* isolated neutral Rb–Mo diatomic system, lowest-energy spin-unrestricted solution found: scalar-relativistic r²SCAN ⟨S^2⟩ at 1.4 Å separation 3.76, ⟨S^2⟩ at 1.5 Å separation 3.76, ⟨S^2⟩ at 1.6 Å separation 3.77, ⟨S^2⟩ at 1.8 Å separation 3.79, ⟨S^2⟩ at 2 Å separation 8.81, ⟨S^2⟩ at 2.2 Å separation 8.85
* densified vitreous SiO$_{2}$, reaction Si-O + HF → Si-F + H-O of one molecule with one Si-O bond, averaged over 3 representative bonds: r²SCAN+rVV10 (remark: this method missed its lab check on reaction energies; the glass is a bond-switching model; at some sites the attacked bond doesn't fully break) ΔE$_{rxn}$ (vs. free molecule + empty glass, negative = favourable) 0.38 eV
* silicon (space group Fd-3m, cubic), perfect dislocation of 60° character, Burgers vector 1/2⟨110⟩, line along ⟨110⟩, glide plane (111), core structure: glide set, with a 5/7 ring and its core atoms paired along the line, dipole array with cores 18 Å apart: HSE06 on r²SCAN geometries (remark: not checked against measurements) E$_{core}$ + E$_{el}$ per unit length of dislocation 1.093 eV/Å
* reaction of Si(SiH$_{3}$)(OH)$_{2}$-SiH$_{3}$ with H$_{2}$O$_{2}$/NH$_{3}$ in water (Si-Si bond oxidation, silicon cluster model), stepwise oxidation mechanism, with 3 additional explicit waters, etchant as a preformed complex at 1 M: r²SCAN-D4/SMD//B3LYP-D4 (remark: this method missed its lab check) overall free-energy barrier ΔG‡ (25 °C, largest climb from the reactants or any earlier minimum) 47.0 kJ mol⁻¹, log10 of the per-bond transition state theory rate in s⁻¹ at 25 °C with 1 M preformed etchant complex 4.6
* the gas-phase dissociation As(O)H⁻ → AsH + O⁻: ωB97M-V//ωB97X-D3(BJ) (remark: not checked against measurements) 0 K dissociation energy 4.40 eV
* the reaction BHF* → BF* + H* on W(110): RPBE//rev-vdW-DF2 activation energy from the adsorbed reactant 0.12 eV
* hydrolytic cleavage of the silicon–nitrogen bond of the SiCN model compound Si(OH)$_{3}$-NHCH$_{3}$ by H$_{3}$O⁺ in aqueous acid, 3 additional explicit water molecules, 1 M etchant, associative pathway, not the lowest path found: LC-ωPBE-D3(BJ)/SMD//B3LYP-D4 (remark: this method missed its lab check; ωB97M-V's Si-N barriers are far below those from measured etch rates) overall free-energy barrier ΔG‡ (25 °C, largest climb from the reactants or any earlier minimum) 40.2 kJ mol⁻¹
* bare Cu(111) slab, C atom (in C2H5; bonded to 3 H and C) of reacted ZnEt2 (split into C2H5Zn (on Cu) and C2H5 (on Cu)), areal coverage of 0.67 per square nanometer: PBEsol ΔSCF on r²SCAN+rVV10 geometries (remark: its lab check passed, but had no case like this; other products may be lower) Fermi-referenced C 1s XPS binding energy calibrated to a single measured peak 284.32 eV